Q: What does r²SCAN give for the 193Ir Mössbauer spectrum of Hf2Fe2CoIrAl2 [P-4m2]?
A: The quadrupole splitting ΔE_Q of Ir is 0.29 mm/s, the V_zz(Ir) is 1.85 ×10²¹ V/m² and the electric field gradient asymmetry η at the iridium nucleus is 0.00.

Task: estimate the r2SCAN+U result for CuNiP2O7 [C2] (at 300 K).
Answer: frequency below which phonons contribute 50% of κ_L 173 cm⁻¹

Q: What does HSE give for Mn3O4F2 [P2_1/c]?
A: The calculated electronic band gap is 1.07 eV.

Task: estimate the HSE06 with a spin-orbit shift result for Bi2Te2Se/ZrNBr bilayer.
Answer: calculated energy gap of ZrNBr 2.579 eV and calculated energy gap of Bi2Te2Se 0.506 eV